First-principles data

| crystal | symmetry | method | remark | result | lab value |
|---|---|---|---|---|---|
| ScCo | Pm-3m | time-dependent r²SCAN | - | main peak of electron energy loss by TDDFT 15.8 eV | - |
| cubic PrCu2In | Fm-3m, No. 225 | r²SCAN | - | density 8.17 g/cm³; energy above competing phases 46 meV/atom; states at Fermi level 0.32 per eV per atom | - |
| LiLa2NbO6 | P21/c | HSEsol | - | volume 12.5 Å³/atom | - |
| (102)-oriented tetragonal W2AlSi3 surface | P4mm, No. 99 | r²SCAN | - | surface energy 2.41 J/m2 | - |
| tetragonal ThCu4Al8 | I4/mmm, No. 139 | r²SCAN | - | bulk modulus 115 GPa | - |
| zinc-blende BP | F-43m | PBEsol, with HSE06's band energies | - | acoustic phonons' share of the holes' resistance, to the nearest 5% 55 %; momentum relaxation time of holes 270 fs; hole mobility from full matrix elements, along the best axis 1100 cm²/(V s); size of the Seebeck coefficient with 10¹⁸ holes per cm³, by that model 440 μV/K; holes' density-of-states mass on HSE06's bands 0.92 mₑ; weighted hole mobility, the mobility times the density-of-states mass to the power 3/2 940 cm²/(V s) | - |
| monoclinic MnCrF5 | C2/c, No. 15 | r²SCAN+U | - | bulk modulus 87 GPa | - |
| anhydrite III (CaSO4) | P6222, No. 180 | r²SCAN+rVV10 | - | density 2.59 g/cm³; energy above competing phases 26 meV/atom; cohesive energy 5.20 eV/atom | density 2.61 g/cm³ (γ); CaSO4 (Cmcm): cohesive energy 2887.8 kJ/mol (298 K, enthalpy of atomisation at 298.15 K) |
| orthorhombic MgZnPtO4 | Imma, No. 74 | r²SCAN | - | shear modulus 65 GPa; Young's modulus 173 GPa | - |
| (40-1)-oriented monoclinic Nb4Ru surface | C2/m, No. 12 | r²SCAN | - | surface energy 2.40 J/m2 | - |
| tetragonal FePd2Pt5 | I4/mmm, No. 139 | r²SCAN | - | bulk modulus 232 GPa | - |
| hexagonal CaGdPd2As2 | P63/mmc, No. 194 | r²SCAN | the magnetic order is undecided | net magnetic moment 0.00 μB/atom | - |
| Ni6Sn2Sb | I4mm | r²SCAN+rVV10 | - | net magnetic moment 0.00 μB/atom | - |
| zincblende CdTe | F-43m, No. 216 | r²SCAN | - | lattice thermal conductivity in its best direction at 300 K by the Boltzmann equation in r2SCAN 6.11 W/(m K) | - |
| rhombohedral LuHfN2 | R-3m, No. 166 | r²SCAN | - | density 12.90 g/cm³; energy above competing phases -9 meV/atom; cohesive energy 7.09 eV/atom; states at Fermi level 0.21 per eV per atom | - |
| orthorhombic perovskite YScO3 | - | r²SCAN | - | electronic permittivity by r2SCAN 4.35 | - |